| compound | symmetry | method | result |
|---|---|---|---|
| Ni₂Au₂In intermetallic | Imma, No. 74 | DFT-r2SCAN | 3d-projected local density of states at the Fermi level per eV per nickel atom 0.70; 5d-projected local density of states at the Fermi level per eV per gold atom 0.10; 5s-projected local density of states at the Fermi level per eV per indium atom 0.079; 5p-projected local density of states at the Fermi level per eV per indium atom 0.32 |
| LaY₃Co₂ intermetallic | C2/m, No. 12 | DFT-r2SCAN | 5d-projected local density of states at the Fermi level per eV per lanthanum atom 0.64; 4f-projected local density of states at the Fermi level per eV per lanthanum atom 0.067; 4d-projected local density of states at the Fermi level per eV per yttrium atom 0.72; 3d-projected local density of states at the Fermi level per eV per cobalt atom 0.48 |
| scandium tantalum carbide (Sc₂Ta₃C₄) | C2/m, No. 12 | DFT-r2SCAN | 3d-projected local density of states at the Fermi level per eV per scandium atom 0.42; 5d-projected local density of states at the Fermi level per eV per tantalum atom 0.45; 2p-projected local density of states at the Fermi level per eV per carbon atom 0.11 |
| europium palladium phosphide (Eu₃Pd₄P₄) | Pmmm, No. 47 | DFT-r2SCAN | 5d-projected local density of states at the Fermi level per eV per europium atom 0.26; 4f-projected local density of states at the Fermi level per eV per europium atom 1.70; 4d-projected local density of states at the Fermi level per eV per palladium atom 0.21; 3p-projected local density of states at the Fermi level per eV per phosphorus atom 0.29 |
| Sc₄Ag₂InGa intermetallic | R3̄m, No. 166 | DFT-r2SCAN | 3d-projected local density of states at the Fermi level per eV per scandium atom 0.96; 4d-projected local density of states at the Fermi level per eV per silver atom 0.067; 5s-projected local density of states at the Fermi level per eV per indium atom 0.007; 5p-projected local density of states at the Fermi level per eV per indium atom 0.10; 4s-projected local density of states at the Fermi level per eV per gallium atom 0.006; 4p-projected local density of states at the Fermi level per eV per gallium atom 0.10 |
| gold indium bismuth antimonide (Au₄InBi₂Sb) | I4/mmm, No. 139 | r²SCAN+rVV10 | 5p-projected local density of states at the Fermi level per eV per antimony atom 0.65 |
| Ti3Ni5P4 | Pm | DFT-r2SCAN | 3d-projected local density of states at the Fermi level per eV per titanium atom 0.90; 3d-projected local density of states at the Fermi level per eV per nickel atom 0.39; 3p-projected local density of states at the Fermi level per eV per phosphorus atom 0.12 |
| Au₂Ga₂Al intermetallic | P6₃/mmc, No. 194 | DFT-r2SCAN | 5d-projected local density of states at the Fermi level per eV per gold atom 0.069; 4s-projected local density of states at the Fermi level per eV per gallium atom 0.066; 4p-projected local density of states at the Fermi level per eV per gallium atom 0.28; 3p-projected local density of states at the Fermi level per eV per aluminum atom 0.26 |
| samarium neptunium nitride (Sm₃NpN₄) | P2/c, No. 13 | DFT-r2SCAN | 5d-projected local density of states at the Fermi level per eV per samarium atom 0.35; 6d-projected local density of states at the Fermi level per eV per neptunium atom 0.16; 5f-projected local density of states at the Fermi level per eV per neptunium atom 0.78; 2p-projected local density of states at the Fermi level per eV per nitrogen atom 0.048 |
| titanium iron germanide (Ti₄FeGe₃) | I4/mcm, No. 140 | DFT-r2SCAN | 3d-projected local density of states at the Fermi level per eV per titanium atom 0.94; 3d-projected local density of states at the Fermi level per eV per iron atom 0.48; 4s-projected local density of states at the Fermi level per eV per germanium atom 0.008; 4p-projected local density of states at the Fermi level per eV per germanium atom 0.072 |
| V2Pd8Si | Immm | DFT-r2SCAN | 3d-projected local density of states at the Fermi level per eV per vanadium atom 1.86; 4d-projected local density of states at the Fermi level per eV per palladium atom 0.29; 3p-projected local density of states at the Fermi level per eV per silicon atom 0.15 |
| titanium oxide (TiO) | Pm, No. 6 | r²SCAN+U | 3d-projected local density of states at the Fermi level per eV per titanium atom 0.13; 2p-projected local density of states at the Fermi level per eV per oxygen atom 0.014 |
| indium tin antimonide (In₁₂Sn₃Sb) | P4/mmm, No. 123 | DFT-r2SCAN | 5s-projected local density of states at the Fermi level per eV per indium atom 0.13; 5p-projected local density of states at the Fermi level per eV per indium atom 0.28; 5s-projected local density of states at the Fermi level per eV per tin atom 0.073; 5p-projected local density of states at the Fermi level per eV per tin atom 0.45; 5s-projected local density of states at the Fermi level per eV per antimony atom 0.057; 5p-projected local density of states at the Fermi level per eV per antimony atom 0.58 |
| MnFeCo₂ intermetallic | P4/mmm, No. 123 | DFT-r2SCAN | 3d-projected local density of states at the Fermi level per eV per manganese atom 0.32; 3d-projected local density of states at the Fermi level per eV per iron atom 0.080; 3d-projected local density of states at the Fermi level per eV per cobalt atom 0.61 |
| Ag6AuIn2 | C2/m | DFT-r2SCAN | 4d-projected local density of states at the Fermi level per eV per silver atom 0.043; 5d-projected local density of states at the Fermi level per eV per gold atom 0.068; 5s-projected local density of states at the Fermi level per eV per indium atom 0.11; 5p-projected local density of states at the Fermi level per eV per indium atom 0.49 |
| La5CoSb2 | Pbam | r²SCAN+rVV10 | 5d-projected local density of states at the Fermi level per eV per lanthanum atom 0.84; 4f-projected local density of states at the Fermi level per eV per lanthanum atom 0.080; 3d-projected local density of states at the Fermi level per eV per cobalt atom 0.35; 5s-projected local density of states at the Fermi level per eV per antimony atom 0.007; 5p-projected local density of states at the Fermi level per eV per antimony atom 0.13 |